crystal; symmetry; functional; result
Au₃PdV; Cm, #8; r2SCAN; volume 16.3 Å³/atom
BeCd₆CoCr₁₆S₃₂; P3m1, #156; r2SCAN; formation energy -1.00 eV/atom
S₂SeSr; P-42₁m, #113; r2SCAN+rVV10; bulk modulus 46 GPa
LiBeBi; P63mc; r2SCAN+rVV10; bulk modulus 51 GPa
Cu₃Fe₃Ni₂; P4mm, #99; r2SCAN; magnetic moment 1.28 μB/atom
MnScO3; Cm; r2SCAN; formation energy -2.95 eV/atom
AlAu₂Ga₃(201) surface; C222₁, #20; r2SCAN; surface energy 0.95 J/m2
La₅N₁₀Ti₄; I4/mmm, #139; r2SCAN; magnetic moment 0.00 μB/atom
Mn₂Na₂O₇Si₂; P2₁/c, #14; r2SCAN+U; "gain of the lowest order found, collinear or not, over the try's own 0.0 meV per magnetic atom; gain of a non-collinear order with the crystal held 0.0 meV per magnetic atom; gain of a non-collinear order over the lowest collinear one 0.0 meV per magnetic atom; gain of a non-coplanar order over the lowest flat or collinear one 0.0 meV per magnetic atom; lead of the lowest order, collinear or not, over parallel spins 17 meV per magnetic atom; magnetisation with spins free to turn 0.00 T"
B₂CoO₆Y; P2/c, #13; r2SCAN+U; volume 10.4 Å³/atom
GeMn₂SiTh; I4mm, #107; r2SCAN; bulk modulus 102 GPa
Ba₅Sb₂Te₄; R-3m, #166; HSE06 with spin-orbit coupling; "narrowing of HSE06's band gap by spin-orbit coupling 0.00 eV; band gap by HSE06 without spin-orbit coupling 0.00 eV"